First-principles data

[r2SCAN] HfSiO4 (I41/amd), Sc on Hf's site: distance between Sc and its nearest neighbor O in the 0 charge state = 2.05 Å, displacement of Sc from the lattice site in charge state 0 = 0.13 Å
[r2SCAN] tetragonal perovskite barium metatitanate, Sc substituting for Ba (Sc_Ba) (remark: the perfect host is probably unstable at 0 K): distance between Sc and its nearest neighbor O in the +1 charge state = 2.08 Å, displacement of Sc from the lattice site in charge state +1 = 0.85 Å
[r2SCAN] monoclinic tungstia (WO3) (P2_1/c, no. 14), Sc substituting for W (Sc_W) (remark: this charge state isn't settled): distance between Sc and its nearest neighbor O in the -3 charge state = 2.00 Å, displacement of Sc from the lattice site in charge state -3 = 0.04 Å